First-principles data

## atomic Al adsorbed on Al/Co-terminated CoAl(110)
rev-vdW-DF2 results
minimum adsorbate–surface Al–Co distance: 2.30 Å
shortest Al(adsorbate)–Al(surface) bond length: 2.74 Å